{"formula": "LiOH (001) covered by orthorhombic BaTiO3 (100)", "xc": "r2SCAN+rVV10", "shortest distance across [Å]": 1.71}
{"formula": "K3Bi (10-10) covered by LiTl (111)", "xc": "r2SCAN+rVV10", "shortest distance across [Å]": 3.05, "interface dipole [eV]": 2.12}
{"formula": "Pnnm Ti2Se(100) on R-3m BaTiF6(10-10)", "xc": "r2SCAN+rVV10", "shortest distance across [Å]": 1.88, "interface dipole [eV]": -0.69}
{"formula": "Fm-3m HfN(100) on P42/mbc PdSe(001)", "xc": "r2SCAN+rVV10", "shortest distance across [Å]": 2.06, "interface dipole [eV]": -2.91}
{"formula": "La2Pd2O5 (110) covered by Ru (0001)", "xc": "r2SCAN+rVV10", "shortest distance across [Å]": 2.05, "interface dipole [eV]": 2.23}
{"formula": "BaAl2O4 (0001) covered by Nb5N6 (0001)", "xc": "r2SCAN+rVV10", "shortest distance across [Å]": 2.12, "interface dipole [eV]": 1.48}
{"formula": "K3P (0001) covered by Cr (100)", "xc": "r2SCAN+rVV10", "shortest distance across [Å]": 3.43, "interface dipole [eV]": 1.76}
{"formula": "GeS (100) covered by Tm (10-10)", "xc": "r2SCAN+rVV10", "shortest distance across [Å]": 2.65, "interface dipole [eV]": -0.22}